First-principles data

Calculations on Se on O's site in monoclinic ZrO2 [P21/c] (charge 0, on the O site with 3 Zr at 2.05 to 2.16 Å, atom: Zr with 7 O at 2.05 to 2.32 Å and 1 Se at 3.39 Å, 3.4 Å from the defect) with HSE06 ΔSCF on r²SCAN geometries (remark: such values missed their lab check, which had only other elements) yield a Zr 3d core-electron binding energy shift (ΔCEBE) relative to the pristine lattice of 0.15 eV.